DFT results

According to rVV10, SbNS2Cl6 in Immm (pressurized to 1.5 GPa) (remark: without LO-TO splitting) has a highest Γ-point phonon frequency of 1469 cm⁻¹. At the DFT (r2SCAN) level, Hf2SnN MAX phase (remark: without LO-TO splitting) shows a highest Γ-point phonon frequency of 514 cm⁻¹. According to r²SCAN+D3(BJ), 1T-NbSe2 (remark: without LO-TO splitting) has a highest Γ-point phonon frequency of 311 cm⁻¹. At the hybrid DFT (HSE06) level, Ta3CN2 in Amm2 (remark: without LO-TO splitting) shows a highest Γ-point phonon frequency of 770 cm⁻¹. According to SevenNet-l3i5 (machine-learned potential), In3GaPSb3 in Pm (shear strain of +3% between the [001] and [010] directions) (remark: without LO-TO splitting) has a highest Γ-point phonon frequency of 295 cm⁻¹. At the PET-MAD-S 1.6 (machine-learned potential) level, ScZrIn6 in P4/mmm (remark: without LO-TO splitting) shows a highest Γ-point phonon frequency of 178 cm⁻¹. At the DFT-PBEsol level, the silver indium gallium selenide Ag2InGaSe4 in I-4 (remark: without LO-TO splitting) shows a highest Γ-point phonon frequency of 233 cm⁻¹. At the hybrid DFT (HSE06) level, the barium lead telluride BaPb2Te3 in P-3m1 (remark: without LO-TO splitting) shows a highest Γ-point phonon frequency of 121 cm⁻¹.